DFT results

| Formula | Symmetry | System | Functional | Remark | Result |
|---|---|---|---|---|---|
| rhombohedral AuCs3K2Sb2 | R-3m | (0001)-plane biaxial strain: -1.2% | DFT (r2SCAN) | - | low-frequency dielectric constant 11.7 |
| orthorhombic AlLuO8Ta2 | Cmmm | - | DFT (r2SCAN) | - | E_form -3.31 eV atom⁻¹ |
| tetragonal Ba2Ca7Mg2Sr | I4mm | - | DFT (r2SCAN) | - | volume 43.8 Å³/atom |
| ScCuIn | P63/mmc | - | LDA (VWN) | - | DOS within ~0.2 eV of E_F 0.730 states/eV per atom |
| rhombohedral CdS3Te2Zn4 | R3m | (11-20)-plane biaxial strain: -1.5% | DFT-PBEsol | - | energy difference ΔE with respect to the unstrained lattice 3.518 meV/atom; average in-plane stress (tensile positive) -1.575 GPa |
| hexagonal Co2Ir3Ti3 | P-62m | - | AM05 | - | DOS within ~0.2 eV of E_F 0.950 states/eV per atom |
| monoclinic Ag2BeBrI3 | Cm | - | DFT (r2SCAN) | - | calculated direct band gap 2.939 eV |
| tetragonal CaNi2Y | P4/mmm | - | DFT-PBEsol | - | softest optical mode frequency at q = 0 (negative if unstable) 96.90 cm^-1 |
| tetragonal FLiRb2Te | P4/mmm | - | DFT-PBEsol | - | E_form -1.52 eV atom⁻¹ |
| ZrVMo | P3m1 | on the lattice of ZrNbMo | DFT (r2SCAN) | - | softest optical mode frequency at q = 0 (negative if unstable) 128.4 cm^-1 |
| tetragonal AgGa2Rh3 | P4/mmm | - | optB88-vdW | - | DOS within ~0.4 eV of E_F 0.490 states/eV per atom |
| rhombohedral LiNbO6Te | R3 | - | DFT (r2SCAN) | - | electron effective mass m* 0.66 mₑ |
| monoclinic CaCs2Se4Th | P2/m | - | DFT-PBEsol | - | polycrystalline shear wave velocity 1.890 km s⁻¹; Debye characteristic temperature from elastic data 194.5 K |
| ScZr2Mg | I-4m2 | - | DFT (r2SCAN) | - | softest optical mode frequency at q = 0 (negative if unstable) 84.52 cm^-1; 300 K lattice-scattering resistivity in the basal plane 88.01 μΩ·cm; phonon resistivity ρ_ph parallel to c at T = 300 K 100.2 μΩ·cm; λ_e-ph 0.958; electron mean free path λ (300 K) 1.671 nm |
| cubic Cr4HfZr | F-43m | - | DFT-PBEsol | - | volume 14.5 Å³/atom |
| monoclinic RhS2Te | C2/m | - | r²SCAN+SOC | - | DOS within ~0.2 eV of E_F 0.290 states/eV per atom; average electron speed at the Fermi level 6.114 10⁵ m/s |
| TaPd2P2 | P-3m1 | - | MS-B86bl | - | volume 15.6 Å³/atom |
| tetragonal BeSe2Zn | I-42d | - | DD-r²SCANH | - | calculated bandgap energy 3.99 eV |
| Mg2CuGaSe4 | I-42m | +1.6% uniaxial strain along [110] | DFT (r2SCAN) | without LO-TO splitting | maximum zone-center phonon frequency (no LO-TO splitting) 300 cm^-1 |
| rhombohedral Cd8S6SeTe | R3m | - | DFT-PBEsol | - | E_form -0.58 eV atom⁻¹ |
| trigonal AgAl3Li2Te6 | P31m | - | LC-ωPBE | - | energy of mixing ΔE_mix (reference states: AgAlTe2 and LiAlTe2, both in space group P3m1) -0.412 meV/atom |
| trigonal BeMg2Te6Zn3 | P3m1 | - | DFT-PBEsol | - | electron effective mass m* 0.12 mₑ |
| tetragonal Ge2Ti2VZr | P-4m2 | - | DFT-PBEsol | - | volume 16.3 Å³/atom |
| monoclinic Ga2SSb2SeTe4 | P2/m | - | HSE06+D3(BJ) | - | VRH shear modulus G 20.28 GPa; Young's modulus (Voigt–Reuss–Hill average) 52.53 GPa; Hill-averaged Poisson ratio 0.295 |
| PtCd5 | Cmmm | - | DFT-PBEsol | - | Debye characteristic temperature from elastic data 187.5 K |
| orthorhombic B2TiW | Amm2 | - | OFR2 | - | DOS within ~0.2 eV of E_F 0.205 states/eV per atom; average electron speed at the Fermi level 4.639 10⁵ m/s |
| tetragonal AgIrTi4 | P4/mmm | pressure: 4 GPa | r²SCAN+SOC | - | DOS within ~0.2 eV of E_F 0.481 states/eV per atom |
| WPtAu | P4/nmm | - | DFT (r2SCAN) | - | elastic constant C33 278.2 GPa; elastic constant C44 37.56 GPa; Hill-averaged Poisson ratio 0.384; polycrystalline P-wave velocity 3.883 km s⁻¹; polycrystalline shear wave velocity 1.685 km s⁻¹; Debye characteristic temperature from elastic data 224.0 K |
| InN | P-6m2 | - | DFT-PBEsol | - | softest optical mode frequency at q = 0 (negative if unstable) 195.3 cm^-1 |
| rhombohedral Al8As3Sb5 | R3 | - | DFT-PBEsol | doubtful: differences from other cells or methods may come from unequal k-meshes, smearings or other settings | highest phonon frequency at q = 0 for the cell used in the calculation 325.7 cm^-1 |
| tetragonal CuNTi2Zr | P4/mmm | - | DFT (r2SCAN) | - | lattice parameter a 4.077 Å; unit-cell parameter c 4.403 Å; density 6.001 g/cm^3; average nearest-neighbor distance ⟨d_NN⟩ 2.240 Å |
| HfTaGa | Ima2 | - | DFT (r2SCAN) | - | lattice parameter a 5.158 Å; lattice constant b 6.470 Å; unit-cell parameter c 6.464 Å; density 13.21 g/cm^3; average nearest-neighbor distance ⟨d_NN⟩ 2.693 Å |